Computed values

r2SCAN predicts that trigonal K2HfCl6 (P321) has a net magnetization of 0.00 Bohr magnetons per atom.
PBE gives Na2MnAsCl (P4/nmm) a net magnetization of 0.00 Bohr magnetons per atom.